Computed values

crystal  system  theory  remark  free-surface segregation energy from a substitutional site in bulk Mo (negative if bound) (solute left where the cleavage finds it) [eV]
Ga segregated at the Σ9 (114)[11̄0] symmetric tilt grain boundary in bcc Mo  A = 0.84 nm² per solute  r²SCAN  not checked against measurements  -1.81